Calculations on Cu4TiS4 (No. 121) (at 600 K) with r2SCAN yield an a-axis lattice thermal conductivity of a single 100 nm grain of 1.3 W/m·K, an intragranular κ_lat along the b axis (grain size 100 nm) of 1.3 W/m·K and a phonon thermal conductivity in the c direction inside one 100 nm grain of 0.98 W/m·K. Calculations on CaMg2S3 (No. 164) (at 300 K) with r2SCAN yield an a-axis lattice thermal conductivity of a single 100 nm grain of 6.7 W/m·K, an intragranular κ_lat along the b axis (grain size 100 nm) of 6.7 W/m·K and a phonon thermal conductivity in the c direction inside one 100 nm grain of 6.2 W/m·K.